Computed values

crystal  system  functional  remark  energy of the transition state less that on the clean surface, both relative to the gas [eV]
the reaction Ru(CH2CHCHCH2)(PhEt)* → Ru(CH2CHCHCH2)* + PhEt* on Ru(10-15) precovered with 1.2 PhEt per nm²  1.69 nm² cell, PhEt: ethylbenzene  rev-vdW-DF2  this method missed its lab check on clean surfaces' barriers; the barrier may be too high, as the path starts above the reactants' lowest state; the saddle has no imaginary mode on a rigid slab; the clean surface's value is doubtful  0.39